Computed values

When TiCs₃F₇ (No. 127) (-1.2% biaxial strain in the (001) plane) is calculated with DFT (PBE), the strain normal to the (001) plane is 1.060 %.
We ran DFT (PBE) on In₆Au₆Zr₃Hf (No. 121) (-2.4% biaxial strain in the (001) plane) and found that its strain normal to the (001) plane is 3.026 %.